Computed values

crystal; symmetry; theory; nearest-neighbour bond length d(Rh–F) [angstrom]; nearest-neighbour bond length d(Au–F) [angstrom]
AuRhF5; C2/c; r2SCAN; 1.96; 2.12